Calculated properties

an O vacancy near the interface of SiO2 on 4H-SiC(1-100), 1.2 Å into the amorphous SiO2 from interface 2, at a site bonded to 2 Si by DFT-HSE06 (remark: one site in one model; a metastable level; this method missed its lab check) → fixed-geometry +2 → +1 level above the valence-band edge of 4H-SiC 1.82 eV, relaxation energy after the vertical transition from charge +2 to +1 1.60 eV, ΔQ (+2/+1) 3.9 amu^½ Å